First-principles data

compound  space group  system  functional  remark  result
(001) surface of SnF₄  -  ligand transfer F* + Al(CH3)3 → CH3* + AlF(CH3)2, which hands CH3 to a top Sn atom (originally bonded to 6 F), 1.65 nm² surface cell  HSE06-D3(BJ)//r2SCAN+rVV10  r2SCAN+rVV10 missed its lab check on barriers; a higher saddle may lie on the way; a lower path may exist  ETS relative to the separated reactants -0.24 eV; reverse barrier from the adsorbed products 2.75 eV; Ea,overall (largest rise from any state to a later one, incl. desorption) 0.91 eV
bare W(110)  -  C atom (in CH3; bonded to 3 H, and to 3 W of the surface) of the adsorbed product of the step AlMe3 → AlMe2* + Me*, coverage 0.88 per nm²  r2SCAN ΔSCF on r2SCAN+rVV10 geometries  not checked against measurements; the product may have lower forms  C 1s binding energy shift relative to C bonded to 3 H and Al in gas-phase trimethylaluminum, with the work function of the adsorbate-free surface added -0.02 eV; initial-state part of the C 1s shift (relative to C bonded to 3 H and Al in gaseous AlMe3, after adding the adsorbate-free surface's work function) 3.20 eV; final-state (screening) part of the C 1s shift (relative to C bonded to 3 H and Al in gaseous AlMe3, after adding the adsorbate-free surface's work function) -3.22 eV
a-InGaZnO₄ at a low density of 5.53 g/cm³  -  In atom (bonded to 5 O; 3.78 Å from the defect) at an O vacancy (charge +2; the missing O was bonded to 2 Ga and 1 Zn; nearest metals Ga at 1.8 Å, Zn at 2.0 Å, Ga at 2.1 Å, Ga at 3.3 Å and Ga at 3.7 Å)  HSE06 on r2SCAN geometries  such values missed their lab check, which had only other elements; a learned potential made the glass  ¹¹⁵In C_Q 349 MHz
rhodium silicide (RhSi)  Pnma, no. 62  off-center O_Si  r2SCAN  -  relaxation volume V_rel calculated with a supercell of 192 lattice sites 0.7 Å3; d_min(defect–Si) 1.80 Å; off-centre displacement of the O defect atom from its site 1.00 Å; Bader charge of the O defect atom -1.47 e
cyclo[CCHCHCHCHCH]* → cyclo[CCCHCHCHCH]* + H* on the Al-terminated (110) surface of Al₃Ti  -  -  RPBE//rev-vdW-DF2  -  forward activation barrier from the adsorbed reactant 1.17 eV
α-Al₂O₃  R3̄c, no. 167  (V(O)–C(Al)) defect complex, charge +3, C1 symmetry, local vibrational mode: the highest of 3  r2SCAN  its lab check passed, but had no case like this  harmonic vibrational frequency 1478 cm^-1; harmonic frequency with ¹³C substituted for ¹²C at the defect C atom 1435 cm^-1; ω_harm (¹⁶O→¹⁸O, one O at 1.29 Å from defect C) 1466 cm^-1
wurtzite AlN  P63mc  interstitial Li, charge +1  r2SCAN  -  smallest eigenvalue of the on-site force-constant matrix of Li 7.3 eV/Å²; intermediate principal on-site spring constant k_mid of lithium 10.9 eV/Å²; maximum principal value of the onsite force-constant tensor Φii of the lithium atom 10.9 eV/Å²
(110)-oriented rutile TiO₂ with a bare surface  -  reaction Ti* + 2 BF3(g) → [2 B in Ti's place, with 2 F adsorbed]* + TiF4(g) at a top Ti atom (originally bonded to 5 O), 1.15 nm² surface cell  HSE06-D3(BJ)//r2SCAN+rVV10  not checked against measurements; sensitive to the slab's thickness; the new atom lies far from the old one's site  energy of reaction for the conversion -0.84 eV
amorphous In-Ga-Zn-O (In:Ga:Zn = 5:1:3)  -  In atom (bonded to 5 O; 2.82 Å from the defect) at an O vacancy holding two H (charge +2; as one H on metal and a hydroxyl; the missing O was bonded to 3 In and 1 Ga; nearest metals Ga at 1.8 Å, In at 2.3 Å, In at 2.3 Å, In at 2.3 Å and In at 3.5 Å)  LAK on r2SCAN geometries  such values missed their lab check, which had only other elements; a learned potential made the glass  ¹¹⁵In C_Q -255 MHz
clean GaAs(110) slab  -  C atom (bonded to O and 2 C; one of 2 alike) of intact adsorbed acetylacetone (enol), adsorbed at a surface density of 0.74 × 10¹⁴ per cm²  r2SCAN on r2SCAN+rVV10 geometries  -  ground-state QTAIM charge of C 0.54 e
the gas-phase dissociative electron attachment e⁻ + CH2=CMeCOOMe → CH3C(CH2)CO + OCH3⁻  -  parent molecule: methyl methacrylate  CCSD(T)//ωB97X-D3(BJ)  not checked against measurements  thermochemical threshold at 0 K 2.69 eV
Si dangling bond back-bonded to three C atoms near the Al₂O₃/4H-SiC(0001) interface  -  0.9 Å into the 4H-SiC from interface 1, the Si face, (0001), of 4H-SiC against Al2O3, total charge +1, reaction: among the atoms of Si-H + H in a bond of the channel, a step that breaks C-H, Si-H and Al-O and forms O-H  HSE06  one path at one site in one model; an end point may not be fully relaxed; the path dips below its end; not checked against measurements  energy of the final state relative to the neutral dangling bond alone, H2 in the gas and a hole at the valence edge of 4H-SiC -2.76 eV
gas-phase reaction Al(C2H5)2Cl → Al(C2H5)Cl + C2H5  -  -  CCSD(T)//PBE0-D3(BJ)  not checked against measurements  enthalpy of reaction at 298 K 321.4 kJ/mol
H interstitial near the interface of fully strained Al₀.₂₅Ga₀.₇₅As on GaAs(001)  -  5.6 Å into the Al0.25Ga0.75As from interface 1, bonded to 1 As + 1 Ga at charge +1, bonded to 1 Al at charge -1  HSE06  one site in one model  total spin magnetic moment (q = 0) 1 μ_B; shortest bond distance from the H atom, to a neighbouring Ga, charge state 0 1.672 Å; IAO atomic charge of H for the defect in charge state 0 -0.07 e; largest local magnetic moment by Hirshfeld analysis, on As, charge state 0 0.32 μ_B
isolated neutral Br–Kr atom pair  -  collision: head-on, energy: CM frame, electronic state: lowest found  scalar-relativistic ωB97M-V  not checked against measurements  minimum interatomic separation R_min in a collision at 1000 eV 0.620 Å; minimum interatomic separation R_min in a collision at 3000 eV 0.4349 Å
initially bare bixbyite Y₂O₃(111) surface after replacement of 3.1 O/nm² with Cl (2 Cl per O replaced)  -  removal of one surface atom as YCl3(g), 1.94 nm² surface cell  r2SCAN+rVV10  not checked against measurements; a rebuilt layer, which a real surface needn't reach; an upper bound  lowest removal energy found among the sites, with any ligands supplied by the surface 7.52 eV
scandium silicide (ScSi)  Cmcm, no. 63  Si(Sc) defect  r2SCAN + dilute-defect thermodynamics with r2SCAN vibrations  not checked against measurements  lg cd at thermal equilibrium, 400 °C, stoichiometric material, cd per lattice site -20.4; log10 of the equilibrium defect concentration per lattice site at 400 °C with 0.2 at.% excess Sc -45.9; log10 of the equilibrium defect concentration per lattice site at 400 °C with 0.2 at.% excess Si -2.7
single Mo atom on free-standing ML 1T-PtS₂ with a top-bottom S vacancy pair at the shortest possible separation  -  adsorption configuration, supercell of 46 atoms excluding the adatom  r2SCAN+rVV10  -  highest occupied molecular orbital (HOMO) energy with respect to the vacuum on the atom's side of the sheet -5.79 eV; lowest unoccupied molecular orbital (LUMO) energy with respect to the vacuum on the atom's side of the sheet -5.43 eV
amorphous In-Ga-Zn oxide (In:Ga:Zn = 10:1:1)  -  In atom (bonded to 5 O at 2.10 to 2.32 Å), defect-free, quenched sample 4  r2SCAN with semicore states  such values missed their lab check, which had only other elements; a learned potential made the glass  ¹¹⁵In C_Q -127 MHz
isolated neutral As–Bi atom pair  -  lowest electronic state identified  scalar-relativistic r2SCAN  -  E_HOMO at R = 1.4 Å -4.54 eV; E_HOMO at R = 1.5 Å -4.89 eV; E_HOMO at R = 1.6 Å -5.21 eV; E_HOMO at R = 1.8 Å -5.76 eV; E_HOMO at R = 2 Å -6.15 eV; E_HOMO at R = 2.2 Å -6.39 eV
loss of one O atom from adsorbed CH₃C(O)CHC(CH₂)O to the Mo(321) surface, leaving CH₃C(O)CHCCH₂* and O*  -  -  harmonic transition-state theory on optB88-vdW//rev-vdW-DF2  the same calculation in rev-vdW-DF2 missed its lab check on barriers  log10 kf(200 °C) in s⁻¹ 7.6; log10 kf(300 °C) in s⁻¹ 8.6; log10 kf(400 °C) in s⁻¹ 9.4; log10(k_rev/s⁻¹) at 300 °C, per site at unit coverages -3.0
TiCl4 adsorbed on graphite(0001)  -  intact molecule, surface coverage 0.77 nm^-2  RPBE-D3//r2SCAN+rVV10  not checked against measurements  adsorption energy, negative when adsorption is favourable -0.46 eV
isolated neutral F–Ca atom pair  -  state: lowest found, energy reference: free atoms  scalar-relativistic Hartree-Fock  not checked against measurements  two-body interaction energy at 0.4 Å separation 847.5 eV; two-body interaction energy at 0.45 Å separation 636.9 eV; two-body interaction energy at 0.5 Å separation 475.6 eV; two-body interaction energy at 0.6 Å separation 261.1 eV; two-body interaction energy at 0.7 Å separation 146.6 eV; two-body interaction energy at 0.8 Å separation 85.75 eV
clean (0001) surface of ruthenium  -  dicarbonyl(cyclopentadienyl)cobalt adsorbed on a full inhibitor layer of (dimethylamino)trimethylsilane (bound by SiMe3(NMe2) → SiC5H14N* + ½ H2; 1.9 per nm²), 1.57 nm² supercell  rev-vdW-DF2//r2SCAN+rVV10  not checked against measurements; it binds more strongly between the inhibitors  E_ads of the molecule (negative = bound) -0.33 eV